Simulation summary

Ba₂SrTi₃O₉ in Pm, No. 6, Fe_Ti (site 1 of 2), 1 in 6 by PBE -> total spin moment per cell 4 μ_B, maximum site-projected spin moment 3.061 μ_B
In4Ga3AlN8 in Cm, neutral Ga vacancy (site 3 of 3), 32-atom cell by LDA (remark: doubtful: the moment doesn't fit the electron count, so bands are partly filled on this k-mesh) -> total spin moment per cell 2.82 μ_B, maximum site-projected spin moment 0.713 μ_B
baddeleyite-type hafnium(IV) oxide, La_Hf, 1 in 8 by PBE -> total spin moment per cell 1 μ_B, maximum site-projected spin moment 0.161 μ_B
GaBN2 in P3m1, neutral B vacancy, 36-atom cell by PBEsol (remark: doubtful: the moment doesn't fit the electron count, so bands are partly filled on this k-mesh) -> total spin moment per cell 1.734 μ_B, maximum site-projected spin moment 0.287 μ_B
Sc₂YAl₂N₅ in R-3m, No. 166, C_N (next to 3 Al and 3 Sc), 20% C by r2SCAN (remark: doubtful: the moment doesn't fit the electron count, so bands are partly filled on this k-mesh) -> total spin moment per cell 0.710 μ_B, maximum site-projected spin moment 0.329 μ_B
La₃YO₆ in P3m1, No. 156, As_O (site 4 of 6), 1 in 18 by LDA -> total spin moment per cell 1 μ_B, maximum site-projected spin moment 0.598 μ_B
NaGaSe₂ in I4/mcm, No. 140, neutral V_Ga, 32-atom cell by PBEsol (remark: doubtful: the moment doesn't fit the electron count, so bands are partly filled on this k-mesh) -> total spin moment per cell 2.045 μ_B, maximum site-projected spin moment 0.169 μ_B
zirconium orthogermanate in P4/nbm, No. 125, neutral Fᵢ, 24-atom cell by LDA (remark: doubtful) -> total spin moment per cell 0.437 μ_B, maximum site-projected spin moment 0.027 μ_B
In₂Ga₅As₇ in P1, No. 1, neutral V_In (site 2 of 2), 28-atom cell by HSE06 (remark: doubtful) -> total spin moment per cell 0.000 μ_B, maximum site-projected spin moment 0.000 μ_B
Sc₃In₂N₅ in C2/m, No. 12, neutral Nᵢ, 30-atom cell by PBEsol -> total spin moment per cell 1 μ_B, maximum site-projected spin moment 0.237 μ_B
dialuminum triselenide in Cc, No. 9, Sb_Se (site 1 of 3), 16.7% Sb by PBEsol (remark: doubtful) -> total spin moment per cell 0.366 μ_B, maximum site-projected spin moment 0.101 μ_B
TaCo₂ in Fd-3m, No. 227, Pt_Co, 1 in 16 by r2SCAN+rVV10 (remark: doubtful) -> total spin moment per cell 22.95 μ_B